Computed values

PBEsol on HSE06 geometries predicts that a Li–Sc defect pair (Li<sub>Al</sub>–Sc<sub>Al</sub>) in AlN (charge +1, spin 3/2, about Cs symmetry, nucleus: N with 3 Al at 1.89 to 1.92 Å and 1 Li at 2.07 Å, 3.53 Å from the atom with the most spin, mean of 2 alike) has an isotropic ¹⁴N hyperfine coupling a of 4.17 MHz, an axial ¹⁴N hyperfine coupling b (A∥ = a + 2b) of 8.28 MHz, a quadrupole coupling eQVzz/h of ¹⁴N of 3.72 MHz and a net spin on the atom (in its Voronoi cell) of 0.563 electrons.

DD-PBE0 on HSE06 geometries predicts that a Ge–N defect pair (Ge<sub>Ga</sub>–N<sub>i</sub>) in GaN (charge +1, spin 1/2, about C1 symmetry, nucleus: N with 4 Ga at 1.93 to 1.96 Å, 2.83 Å from the atom with the most spin) has an isotropic ¹⁴N hyperfine coupling a of 9.43 MHz, an axial ¹⁴N hyperfine coupling b (A∥ = a + 2b) of 2.12 MHz, a quadrupole coupling eQVzz/h of ¹⁴N of -0.50 MHz and a net spin on the atom (in its Voronoi cell) of 0.040 electrons.

DD-PBE0 on HSE06 geometries gives a Si–vacancy defect pair (Si<sub>B</sub>–v<sub>B</sub>) in hexagonal BN (at the measured lattice, charge -1, spin 1/2, about C1 symmetry, nucleus: N with 2 B at 1.40 Å, with the most spin) an isotropic ¹⁴N hyperfine coupling a of 105 MHz, an axial ¹⁴N hyperfine coupling b (A∥ = a + 2b) of 31.0 MHz, a quadrupole coupling eQVzz/h of ¹⁴N of 2.41 MHz and a net spin on the atom (in its Voronoi cell) of 0.632 electrons.